Crystal & Space group & Functional & Isotropic Eliashberg Tc [K] \\
\hline
Ti4GeN2 & Cmcm & isotropic Eliashberg theory in r2SCAN & 0.1 \\
Mo7Tc & P4/mmm & isotropic Eliashberg theory in PBEsol & 10.1 \\
Hf2TcAl & P4/mmm & isotropic Eliashberg theory in r2SCAN & 0.0 \\
Ti3SiN2 & P63/mmc & isotropic Eliashberg theory in r2SCAN & 3.0 \\
ZrTi3N4 & Pm-3m & isotropic Eliashberg theory in r2SCAN & 14.9 \\
Sr4In3 & R-3 & isotropic Eliashberg theory in r2SCAN & 0.8 \\
LiNi4Si & Cmmm & isotropic Eliashberg theory in r2SCAN & 0.0 \\
LaCuGe2 & Cmcm & isotropic Eliashberg theory in r2SCAN & 0.2 \\
B27 TiSi & - & isotropic Eliashberg theory in r2SCAN & 0.0 \\
Ti3ZnN & Cmcm & isotropic Eliashberg theory in r2SCAN & 0.3 \\
Sc4As3S & Cmmm & isotropic Eliashberg theory in r2SCAN & 0.0 \\
Sc4Pd3Cu & P4/mmm & isotropic Eliashberg theory in PBEsol & 0.0 \\
Nb4InC2 & Cmcm & isotropic Eliashberg theory in PBEsol & 1.8 \\
Sc4CS2 & Cmmm & isotropic Eliashberg theory in r2SCAN & 0.0 \\
Hf2InC MAX phase & P63/mmc & isotropic Eliashberg theory in r2SCAN & 0.0 \\
Zr2TaC3 & I4/mmm & isotropic Eliashberg theory in r2SCAN & 2.3 \\